Calculations on the reaction Rh(CH2CHCH2)3(g) + 51/2 H2O2(g) → Rh(s) + 9 CO2(g) + 33 H2O(g) with optB88-vdW//rev-vdW-DF2 (remark: this method missed its lab check, putting depositions too far uphill) yield an E_elec(products) − E_elec(reactants) of -80.10 eV, a reaction Gibbs energy at 200 °C with all gaseous species at partial pressures of 1 bar of -90.54 eV, a reaction Gibbs energy at 300 °C with all gaseous species at partial pressures of 1 bar of -92.61 eV and a reaction Gibbs energy at 400 °C with all gaseous species at partial pressures of 1 bar of -94.62 eV. With RPBE//rev-vdW-DF2, we obtain for Mo deposition via MoF5(g) + 5/6 B2H6(g) → Mo(s) + 5/3 BF3(g) + 5/2 H2(g) (remark: this method missed its lab check, putting depositions too far uphill) an E_elec(products) − E_elec(reactants) of -4.04 eV, a reaction Gibbs energy at 200 °C with all gaseous species at partial pressures of 1 bar of -5.40 eV, a reaction Gibbs energy at 300 °C with all gaseous species at partial pressures of 1 bar of -5.63 eV and a reaction Gibbs energy at 400 °C with all gaseous species at partial pressures of 1 bar of -5.87 eV. With optB88-vdW//rev-vdW-DF2, we obtain for the reaction Ru(PhEt)(chd)(g) + 14 O2(g) → Ru(s) + 14 CO2(g) + 9 H2(g) (PhEt: ethylbenzene, chd: 1,3-cyclohexadiene) (remark: this method missed its lab check, putting depositions too far uphill) an E_elec(products) − E_elec(reactants) of -55.38 eV, a reaction Gibbs energy at 200 °C with all gaseous species at partial pressures of 1 bar of -61.02 eV, a reaction Gibbs energy at 300 °C with all gaseous species at partial pressures of 1 bar of -61.93 eV and a reaction Gibbs energy at 400 °C with all gaseous species at partial pressures of 1 bar of -62.87 eV. With r²SCAN+rVV10//rev-vdW-DF2, we obtain for the reaction Nb(CH3O)5(g) + Si2H6(g) → NbSi2(s) + 5 CO(g) + 21/2 H2(g) (remark: this method missed its lab check, putting depositions too far uphill) an E_elec(products) − E_elec(reactants) of 10.24 eV, a reaction Gibbs energy at 200 °C with all gaseous species at partial pressures of 1 bar of 0.24 eV, a reaction Gibbs energy at 300 °C with all gaseous species at partial pressures of 1 bar of -1.43 eV and a reaction Gibbs energy at 400 °C with all gaseous species at partial pressures of 1 bar of -3.12 eV. Calculations on the reaction 2 Al(CH3CH(CH2)CH3)3(g) + Ir(C2H4)2Cp(g) → IrAl(s) + AlCp(g) + 6 CH3C(CH2)CH3(g) + 2 C2H4(g) + 3 H2(g) with optB88-vdW//rev-vdW-DF2 (remark: this method missed its lab check, putting depositions too far uphill) yield an E_elec(products) − E_elec(reactants) of 3.02 eV, a reaction Gibbs energy at 200 °C with all gaseous species at partial pressures of 1 bar of -4.35 eV, a reaction Gibbs energy at 300 °C with all gaseous species at partial pressures of 1 bar of -5.67 eV and a reaction Gibbs energy at 400 °C with all gaseous species at partial pressures of 1 bar of -7.00 eV. Calculations on the reaction IrH(PF3)4(g) + SiH2Cl2(g) → IrSi(s) + 4 PF3(g) + 1/2 H2(g) + 2 HCl(g) with optB88-vdW//rev-vdW-DF2 (remark: this method missed its lab check, putting depositions too far uphill) yield an E_elec(products) − E_elec(reactants) of 2.23 eV, a reaction Gibbs energy at 200 °C with all gaseous species at partial pressures of 1 bar of -1.25 eV, a reaction Gibbs energy at 300 °C with all gaseous species at partial pressures of 1 bar of -1.91 eV and a reaction Gibbs energy at 400 °C with all gaseous species at partial pressures of 1 bar of -2.56 eV. With rev-vdW-DF2, we obtain for the reaction 27/2 Mo3Si(s) + Mo((CH3)3CN)2(N(CH3)2)2(g) → 7/2 Mo5Si3(s) + Si3N4(s) + 12 Mo2C(s) + 15 H2(g) (remark: this method missed its lab check, putting depositions too far uphill) an E_elec(products) − E_elec(reactants) of -3.85 eV, a reaction Gibbs energy at 200 °C with all gaseous species at partial pressures of 1 bar of -14.81 eV, a reaction Gibbs energy at 300 °C with all gaseous species at partial pressures of 1 bar of -16.38 eV and a reaction Gibbs energy at 400 °C with all gaseous species at partial pressures of 1 bar of -17.98 eV. With r²SCAN+rVV10//rev-vdW-DF2, we obtain for the reaction 3 Rh(CH2CHCH2)3(g) + 4 SiH3CH3(g) → Rh3Si4(s) + 31/3 CH3CHCH2(g) + 7/2 H2(g) (remark: this method missed its lab check, putting depositions too far uphill) an E_elec(products) − E_elec(reactants) of -8.66 eV, a reaction Gibbs energy at 200 °C with all gaseous species at partial pressures of 1 bar of -13.65 eV, a reaction Gibbs energy at 300 °C with all gaseous species at partial pressures of 1 bar of -14.71 eV and a reaction Gibbs energy at 400 °C with all gaseous species at partial pressures of 1 bar of -15.75 eV. Calculations on the reaction 1/2 [RhCl(PF3)2]2(g) + 3/2 Al(C2H5)3(g) → RhAl(s) + 1/2 Al(C2H5)Cl2(g) + 2 PF3(g) + 2 C2H4(g) + 2 C2H6(g) with optB88-vdW//rev-vdW-DF2 (remark: this method missed its lab check, putting depositions too far uphill) yield an E_elec(products) − E_elec(reactants) of -1.76 eV, a reaction Gibbs energy at 200 °C with all gaseous species at partial pressures of 1 bar of -4.95 eV, a reaction Gibbs energy at 300 °C with all gaseous species at partial pressures of 1 bar of -5.56 eV and a reaction Gibbs energy at 400 °C with all gaseous species at partial pressures of 1 bar of -6.15 eV. Calculations on the reaction Ru(acac)3(g) + 1/3 Si3H8(g) → RuSi(s) + 17/6 CH3CHO(g) + 37/12 C2H4(g) + 19/6 CO(g) (acac: acetylacetonate) with rev-vdW-DF2 (remark: this method missed its lab check, putting depositions too far uphill) yield an E_elec(products) − E_elec(reactants) of 4.69 eV, a reaction Gibbs energy at 200 °C with all gaseous species at partial pressures of 1 bar of -1.81 eV, a reaction Gibbs energy at 300 °C with all gaseous species at partial pressures of 1 bar of -3.06 eV and a reaction Gibbs energy at 400 °C with all gaseous species at partial pressures of 1 bar of -4.29 eV. With rev-vdW-DF2, we obtain for the reaction Ti(N(CH3)2)4(g) + 2 SiH2Cl2(g) → TiSi2(s) + 4 CH3NCH2(g) + 2 H2(g) + 4 HCl(g) (remark: this method missed its lab check, putting depositions too far uphill) an E_elec(products) − E_elec(reactants) of 7.72 eV, a reaction Gibbs energy at 200 °C with all gaseous species at partial pressures of 1 bar of 2.51 eV, a reaction Gibbs energy at 300 °C with all gaseous species at partial pressures of 1 bar of 1.58 eV and a reaction Gibbs energy at 400 °C with all gaseous species at partial pressures of 1 bar of 0.64 eV. With optB88-vdW//rev-vdW-DF2, we obtain for the reaction 6 Al(CH3CH(CH2)CH3)3(g) + Ru(dmbd)(CO)3(g) → RuAl6(s) + dmbd(g) + 9 CH3CH(CH3)CH3(g) + 9 CH3C(CH2)CH3(g) + 3 CO(g) (dmbd: 2,3-dimethylbutadiene) (remark: this method missed its lab check, putting depositions too far uphill) an E_elec(products) − E_elec(reactants) of 1.49 eV, a reaction Gibbs energy at 200 °C with all gaseous species at partial pressures of 1 bar of -9.86 eV, a reaction Gibbs energy at 300 °C with all gaseous species at partial pressures of 1 bar of -12.08 eV and a reaction Gibbs energy at 400 °C with all gaseous species at partial pressures of 1 bar of -14.26 eV. Calculations on the reaction Ir(CH2CHCHCH2)Cp(g) + 30/13 H2O(g) → Ir(s) + 10/13 CpH(g) + CH2CHCHCH2(g) + 15/13 CO2(g) + 5/2 H2(g) with rev-vdW-DF2 (remark: this method missed its lab check, putting depositions too far uphill) yield an E_elec(products) − E_elec(reactants) of 0.27 eV, a reaction Gibbs energy at 200 °C with all gaseous species at partial pressures of 1 bar of -1.57 eV, a reaction Gibbs energy at 300 °C with all gaseous species at partial pressures of 1 bar of -1.86 eV and a reaction Gibbs energy at 400 °C with all gaseous species at partial pressures of 1 bar of -2.14 eV. Calculations on the reaction CH3CH(CH3)OH(g) → 1/2 C(s) + 1/2 CO2(g) + 2 CH4(g) with optB88-vdW//rev-vdW-DF2 (remark: not checked against measurements) yield an E_elec(products) − E_elec(reactants) of -0.70 eV, a reaction Gibbs energy at 200 °C with all gaseous species at partial pressures of 1 bar of -1.75 eV, a reaction Gibbs energy at 300 °C with all gaseous species at partial pressures of 1 bar of -1.94 eV and a reaction Gibbs energy at 400 °C with all gaseous species at partial pressures of 1 bar of -2.12 eV. Calculations on the reaction CoCp(CO)2(g) + AlI3(g) + 5/2 H2(g) → CoAl(s) + CH3CHCH2(g) + C2H4(g) + 2 CO(g) + 3/2 I2(g) with rev-vdW-DF2 (remark: this method missed its lab check, putting depositions too far uphill) yield an E_elec(products) − E_elec(reactants) of 2.47 eV, a reaction Gibbs energy at 200 °C with all gaseous species at partial pressures of 1 bar of 1.82 eV, a reaction Gibbs energy at 300 °C with all gaseous species at partial pressures of 1 bar of 1.62 eV and a reaction Gibbs energy at 400 °C with all gaseous species at partial pressures of 1 bar of 1.44 eV. Calculations on the reaction Cu(hfac)2(g) + 4 AlH3(N(CH3)3)(g) → CuAl2(s) + 2 AlH2(hfac)(g) + 4 N(CH3)3(g) + 4 H2(g) (hfac: hexafluoroacetylacetonate) with rev-vdW-DF2 (remark: this method missed its lab check, putting depositions too far uphill) yield an E_elec(products) − E_elec(reactants) of -3.40 eV, a reaction Gibbs energy at 200 °C with all gaseous species at partial pressures of 1 bar of -6.72 eV, a reaction Gibbs energy at 300 °C with all gaseous species at partial pressures of 1 bar of -7.36 eV and a reaction Gibbs energy at 400 °C with all gaseous species at partial pressures of 1 bar of -8.00 eV.